Computed values

Q: What does LDA on r²SCAN+rVV10 geometries give for a free-standing (001) slab of monoclinic (P21/c) ZrO2 with 6 cation layers (2×1 cell, bare, 1 Hf_Zr per 54 Å² cell, dopants in the second cation layer) (remark: the same calculation in r2SCAN+rVV10 missed its lab check)?
A: The segregation energy from the film's middle (negative if favorable) is -0.029 eV per Hf.

Task: estimate the r²SCAN+rVV10 result for an unsupported (101) thin film of I41/amd anatase TiO2 with a thickness of 6 metal-atom layers (2×1 cell, bare, 1 Hf_Ti per 39 Å² cell, dopants in the second cation layer) (remark: this method missed its lab check).
Answer: segregation energy from the film's middle (negative if favorable) -0.043 eV per Hf

Q: What does LDA on r²SCAN+rVV10 geometries give for an unsupported (110) slab of rutile GeO2 (space group P42/mnm) containing 6 cation layers (2×1 cell, bare, 1 Hf_Ge per 36 Å² cell, dopants in the second cation layer) (remark: the same calculation in r2SCAN+rVV10 missed its lab check)?
A: The segregation energy from the film's middle (negative if favorable) is -0.160 eV per Hf.